First-principles data

[DFT-r2SCAN] a-InGaZnO4 model prepared by cooling at 270 K/ps, O atom (bonded to 1 In and 2 Ga; 3.75 Å from the defect) at an O vacancy holding one H (charge -1; as H on metal; the missing O was bonded to 2 In and 1 Ga; nearest metals Ga at 1.6 Å, In at 2.1 Å, In at 2.7 Å, Ga at 3.5 Å and Ga at 3.6 Å) (remark: not checked against measurements; a learned potential made the glass; it may ionize in a larger cell; metals trap two of the electrons, and in HSE06 such forms are almost never as stable as charge +1; without the cell's charged background, about 0.2 eV higher per unit of positive charge; with the core hole its sign may differ): initial-state O 1s binding-energy shift (relative to its element's mean in the defect-free film) = 0.78 eV, initial-state O 1s binding-energy shift (relative to the same atom without the defect) = -0.14 eV